Crystal & Space group & Method & Remark & Excess enthalpy over a mechanical mixture of F-43m SiC and F-43m SiGe [meV/atom] \\
\hline
Si2GeC & P-4m2 & DFT (PBEsol) & doubtful: the cell and its end members may not have kept one structure & 411.3 \\
Si4GeC3 & P-43m & PET-OMat-S (machine-learned potential) & - & 379.3 \\
Si4Ge3C & P-43m & DFT (PBE) & doubtful: it includes the strain energy of another functional's geometry & 261.2 \\